1. O2_ads → 2 O_ads on Ru(10-15) (C2H5 precoverage = 5.9 nm⁻²), surface cell area 1.35 nm²: rev-vdW-DF2 (remark: this method missed its lab check on clean surfaces' barriers; it may split as it lands; the layer has a lower arrangement that the search missed; the layer rearranges into a higher form than its reference, and a lower one may exist; the search may have missed a lower arrangement of the layer) activation barrier from the adsorbed reactant 0.08 eV
2. reaction MoH2(EtCp)2* → MoH(EtCp)2* + H* on Mo(110): RPBE//rev-vdW-DF2 (remark: it probably has a faster way to split) activation barrier from the adsorbed reactant 0.21 eV, energy of the transition state relative to the gas-phase reactant -1.96 eV